First-principles data

Crystal & Symmetry & System & Theory & Remark & IP [eV] \\
\hline
In2HfCl2Br4 (001) surface & C2/m & thickness t = 6.0 Å & HISS+SOC & - & 7.30 \\
MnAs2F12 & P-1 & sheet, 2 layers & HSEsol & - & 10.13 \\
Rb2H2Te (010) surface & C2/c & thickness t = 11.8 Å & LDA & - & 3.72 \\
InGa2P2Sb & Imm2 & (100) surface, 8.1 Å film & HSE06 & - & 5.14 \\
Hg2ZnS3 & Cmc21 & (100) surface, 18.1 Å film & HSE06 & - & 6.28 \\
MgTlO6I (11-20) surface & P312 & thickness t = 10.4 Å & r2SCAN & - & 7.91 \\
Cu2InAlTe4 (100) surface & I-4 & thickness t = 15.2 Å & HSE06 & - & 5.19 \\
Na3AuO2 (100) surface & P42/mnm & thickness t = 4.8 Å & HSE06 & - & 3.98 \\
Ba3In2As4 & C2/m & (010) surface, 8.8 Å film & PBEsol & - & 3.79 \\
LiC2HO2 (010) surface & P-1 & thickness t = 4.7 Å & r2SCAN+rVV10 & - & 6.50 \\
BaAlGeF (101) surface & P4/nmm & thickness t = 7.7 Å & r2SCAN & - & 2.18 \\
Mo4S5Se2Te & Pm & 2D sheet, 3L & LDA & doubtful & 4.34 \\